DFT results

Calculations on the Cu_Zn defect (6-fold site) in ordered inverse spinel TiZn2O4 (1 in 8) with HSE06 hybrid DFT yield a substitution energy of 1.74 eV.
With DFT (PBEsol), we obtain for the Ca_Mg defect (next to 12 Mg) in AuMg7 in Fm-3m (1 in 56) (remark: doubtful) a substitution energy of 0.39 eV.
With r2SCAN+D3(BJ), we obtain for the Mg_Zn defect (site 2 of 2) in Zn2CdS3 in P63mc (1 in 16) a substitution energy of -1.38 eV.
With HSE06 hybrid DFT, we obtain for the Sn_Ge defect in ZrLaGe in I4/mmm (1 in 10) (remark: doubtful: it includes the strain energy of another functional's geometry) a substitution energy of 0.36 eV.
With DFT-LDA, we obtain for the Bi_Se defect (site 1 of 5) in ordered Mg0.4Cd0.6Se in Cm (1 in 15) (remark: doubtful: it includes the strain energy of another functional's geometry) a substitution energy of 3.05 eV.
With HSE06 hybrid DFT, we obtain for the Zn_Au defect (next to 1 Au, 1 In and 6 Sn) in Sn3InAu2 in P-6m2 (1 in 12) (remark: doubtful: it includes the strain energy of another functional's geometry) a substitution energy of 0.31 eV.
Calculations on As substituting for O (site 2 of 2) in LiC2HO2 in P-1 (1 in 16) with HSE06 hybrid DFT (remark: doubtful: the cell isn't fully relaxed) yield a substitution energy of 5.53 eV.
Calculations on the Ti_Mn defect in SnPt9Mn2 in P4/mmm (1 in 4) with MACE-MPA-0 (machine-learned potential) yield a substitution energy of -2.13 eV.
Calculations on the Te_S defect in SnS2 in C2/m (1 in 24) with DFT-LDA (remark: doubtful: it includes the strain energy of another functional's geometry) yield a substitution energy of 0.62 eV.
Calculations on the Cl_F defect (2-fold site) in Tl2AgNaF6 in R3 (1 in 18) with r2SCAN+D4 (remark: doubtful: it includes the strain energy of another functional's geometry) yield a substitution energy of 1.36 eV.
With SCAN+rVV10, we obtain for the Ti_Sb defect (6-fold site) in Sb4Te3 in R-3m (1 in 16) (remark: doubtful: it includes the strain energy of another functional's geometry) a substitution energy of -1.27 eV.
With rVV10, we obtain for the Co_Cu defect in orthorhombic CuGeO3 in Pmma (1 in 6) (remark: not the ground state) a substitution energy of -0.33 eV.
Calculations on the Ga_Ge defect (site 1 of 3) in ordered SrSi0.25Ge0.75 in Pmm2 (1 in 12) with r2SCAN meta-GGA yield a substitution energy of 0.16 eV.
Calculations on the As_Zn defect in ZnO in F-43m (1 in 16) with SCAN+rVV10 (remark: doubtful: it includes the strain energy of another functional's geometry) yield a substitution energy of 3.57 eV.
With DFT-LDA, we obtain for the Os_Ru defect in RuCaO4 in I41/amd (1 in 8) (remark: doubtful: it includes the strain energy of another functional's geometry) a substitution energy of -0.34 eV.
Calculations on Cr substituting for Ag in AgAlS2 in P3m1 (1 in 9) with HSE06 hybrid DFT (remark: doubtful: it includes the strain energy of another functional's geometry) yield a substitution energy of -0.23 eV.
With PET-MAD-S 1.6 (machine-learned potential), we obtain for the Cu_Pd defect in AlAuPd2 in P4/mmm (1 in 16) a substitution energy of 1.01 eV.
With r2SCAN meta-GGA, we obtain for the Sn_Al defect in cubic Laves phase Al2La in Fd-3m (1 in 32) a substitution energy of -0.15 eV.
With DFT (PBEsol), we obtain for the Ni_Si defect in HP3-SiS2 (1 in 8) a substitution energy of 3.05 eV.
With r2SCAN meta-GGA, we obtain for the Zn_Pt defect in In2PtMg6 in P31m (1 in 6) a substitution energy of 1.87 eV.
Calculations on Se substituting for Te (site 3 of 3) in 1T'-TaTe2 in C2/m (1 in 18) with r2SCAN-L (remark: doubtful: it includes the strain energy of another functional's geometry) yield a substitution energy of -0.73 eV.
Calculations on the Si_Ga defect (5-fold site) in Ga6Pt4Ca in P-6m2 (1 in 18) with SevenNet-0 (machine-learned potential) yield a substitution energy of -0.30 eV.
With DFT (PBEsol), we obtain for the Sb_Te defect (site 2 of 3) in ordered ZnS0.5Te0.5 in Cm (1 in 9) a substitution energy of 1.21 eV.
With MACE-MPA-0 (machine-learned potential), we obtain for the Ca_Ba defect in CuBaAs in P213 (1 in 16) a substitution energy of 0.24 eV.
With DFT-LDA, we obtain for the Ca_Ba defect (5-fold site) in YBa2O3F in P4/nmm (1 in 8) (remark: doubtful: it includes the strain energy of another functional's geometry) a substitution energy of 0.34 eV.
Calculations on S substituting for P in BaYP2O8 in P-3m1 (1 in 6) with HSE06 hybrid DFT yield a substitution energy of 0.22 eV.
Calculations on the Al_Zn defect in SnZn4GeO8 in I-4m2 (1 in 8) with PET-OMat-S+D3(BJ) (machine-learned potential) yield a substitution energy of -3.25 eV.
Calculations on the Nb_Cr defect in CrCoO4 in C2/c (1 in 6) with optPBE-vdW (remark: doubtful: it includes the strain energy of another functional's geometry) yield a substitution energy of -1.75 eV.
With r2SCAN+rVV10, we obtain for In substituting for Si in Sc2Co3Si in P63/mmc (1 in 6) a substitution energy of 2.41 eV.
With HSE06 hybrid DFT, we obtain for the Gd_Ba defect (10-fold site) in IrBaO3 in C2/c (1 in 6) (remark: doubtful: it includes the strain energy of another functional's geometry) a substitution energy of -2.57 eV.
With SevenNet-0 (machine-learned potential), we obtain for the O_H defect in a sheet of LuHCl (1 in 8) a substitution energy of -4.80 eV.
Calculations on P substituting for Sb in Hf10VSnSb4 in C2 (1 in 8) with optB86b-vdW (remark: doubtful: it includes the strain energy of another functional's geometry) yield a substitution energy of -0.81 eV.